When Ca2MgZn5 (space group Cmcm) is calculated with r2SCAN, the imaginary part of the dielectric constant due to interband transitions at 0.5 eV is 125, the imaginary part of the dielectric constant due to interband transitions at 0.75 eV is 71, the imaginary part of the dielectric constant due to interband transitions at 1 eV is 43, the imaginary part of the dielectric constant due to interband transitions at 1.25 eV is 28, the imaginary part of the dielectric constant due to interband transitions at 1.5 eV is 19 and the imaginary part of the dielectric constant due to interband transitions at 2 eV is 10.

We ran r2SCAN on Pr2Zn17 (space group R-3m) and found that its imaginary part of the dielectric constant due to interband transitions at 0.5 eV is 77, its imaginary part of the dielectric constant due to interband transitions at 0.75 eV is 57, its imaginary part of the dielectric constant due to interband transitions at 1 eV is 44, its imaginary part of the dielectric constant due to interband transitions at 1.25 eV is 33, its imaginary part of the dielectric constant due to interband transitions at 1.5 eV is 31 and its imaginary part of the dielectric constant due to interband transitions at 2 eV is 30.

We ran r2SCAN on BaAgAu2Ga2 (space group P-3m1) and found that its imaginary part of the dielectric constant due to interband transitions at 0.5 eV is 31, its imaginary part of the dielectric constant due to interband transitions at 0.75 eV is 16, its imaginary part of the dielectric constant due to interband transitions at 1 eV is 11, its imaginary part of the dielectric constant due to interband transitions at 1.25 eV is 19, its imaginary part of the dielectric constant due to interband transitions at 1.5 eV is 19 and its imaginary part of the dielectric constant due to interband transitions at 2 eV is 15.

We ran r2SCAN on Ba2NiIrGa6 (space group R-3m) and found that its imaginary part of the dielectric constant due to interband transitions at 0.5 eV is 35, its imaginary part of the dielectric constant due to interband transitions at 0.75 eV is 48, its imaginary part of the dielectric constant due to interband transitions at 1 eV is 37, its imaginary part of the dielectric constant due to interband transitions at 1.25 eV is 30, its imaginary part of the dielectric constant due to interband transitions at 1.5 eV is 25 and its imaginary part of the dielectric constant due to interband transitions at 2 eV is 22.

When ErCo3B2 (space group P6/mmm) is calculated with r2SCAN, the imaginary part of the dielectric constant due to interband transitions at 3 eV is 12 and the imaginary part of the dielectric constant due to interband transitions at 5 eV is 7.7.

We ran r2SCAN on FeCuAl2 (space group P4/mmm) and found that its imaginary part of the dielectric constant due to interband transitions at 0.5 eV is 41, its imaginary part of the dielectric constant due to interband transitions at 0.75 eV is 22, its imaginary part of the dielectric constant due to interband transitions at 1 eV is 19, its imaginary part of the dielectric constant due to interband transitions at 1.25 eV is 33, its imaginary part of the dielectric constant due to interband transitions at 1.5 eV is 33 and its imaginary part of the dielectric constant due to interband transitions at 2 eV is 17.

When Pt2AuAl2 (space group P4/mbm) is calculated with r2SCAN, the imaginary part of the dielectric constant due to interband transitions at 3 eV is 14 and the imaginary part of the dielectric constant due to interband transitions at 5 eV is 6.0.

We ran r2SCAN on La2Pd4InP3 (space group P-4m2) and found that its imaginary part of the dielectric constant due to interband transitions at 3 eV is 11 and its imaginary part of the dielectric constant due to interband transitions at 5 eV is 8.4.

We ran r2SCAN on Zr2IrGe2 (space group C2/m) and found that its imaginary part of the dielectric constant due to interband transitions at 0.5 eV is 38, its imaginary part of the dielectric constant due to interband transitions at 0.75 eV is 31, its imaginary part of the dielectric constant due to interband transitions at 1 eV is 28, its imaginary part of the dielectric constant due to interband transitions at 1.25 eV is 24, its imaginary part of the dielectric constant due to interband transitions at 1.5 eV is 23 and its imaginary part of the dielectric constant due to interband transitions at 2 eV is 22.

We ran r2SCAN on Mg2Ag7Sn2Sb (space group Cmmm) and found that its imaginary part of the dielectric constant due to interband transitions at 3 eV is 11 and its imaginary part of the dielectric constant due to interband transitions at 5 eV is 4.3.

We ran r2SCAN on Hf2V3Mn (space group R-3m) and found that its imaginary part of the dielectric constant due to interband transitions at 0.5 eV is 82, its imaginary part of the dielectric constant due to interband transitions at 0.75 eV is 42, its imaginary part of the dielectric constant due to interband transitions at 1 eV is 31, its imaginary part of the dielectric constant due to interband transitions at 1.25 eV is 36, its imaginary part of the dielectric constant due to interband transitions at 1.5 eV is 37 and its imaginary part of the dielectric constant due to interband transitions at 2 eV is 33.

When SrCa2Mg2Ga2 (space group R-3m) is calculated with r2SCAN, the imaginary part of the dielectric constant due to interband transitions at 0.5 eV is 23, the imaginary part of the dielectric constant due to interband transitions at 0.75 eV is 16, the imaginary part of the dielectric constant due to interband transitions at 1 eV is 19, the imaginary part of the dielectric constant due to interband transitions at 1.25 eV is 23, the imaginary part of the dielectric constant due to interband transitions at 1.5 eV is 25 and the imaginary part of the dielectric constant due to interband transitions at 2 eV is 18.

When Sc8Ru2Ag (space group Imm2) is calculated with r2SCAN, the imaginary part of the dielectric constant due to interband transitions at 3 eV is 15 and the imaginary part of the dielectric constant due to interband transitions at 5 eV is 6.2.

We ran r2SCAN on Ca5Ni6Ge6 (space group Im-3m) and found that its imaginary part of the dielectric constant due to interband transitions at 0.5 eV is 49, its imaginary part of the dielectric constant due to interband transitions at 0.75 eV is 21, its imaginary part of the dielectric constant due to interband transitions at 1 eV is 21, its imaginary part of the dielectric constant due to interband transitions at 1.25 eV is 13, its imaginary part of the dielectric constant due to interband transitions at 1.5 eV is 12 and its imaginary part of the dielectric constant due to interband transitions at 2 eV is 19.

When Ti3NiSi3 (space group C2/m) is calculated with r2SCAN, the imaginary part of the dielectric constant due to interband transitions at 0.5 eV is 61, the imaginary part of the dielectric constant due to interband transitions at 0.75 eV is 40, the imaginary part of the dielectric constant due to interband transitions at 1 eV is 34, the imaginary part of the dielectric constant due to interband transitions at 1.25 eV is 27, the imaginary part of the dielectric constant due to interband transitions at 1.5 eV is 24 and the imaginary part of the dielectric constant due to interband transitions at 2 eV is 19.

When Ca2LaScS4 (space group P2/m) is calculated with r2SCAN, the imaginary part of the dielectric constant due to interband transitions at 3 eV is 0.72 and the imaginary part of the dielectric constant due to interband transitions at 5 eV is 5.0.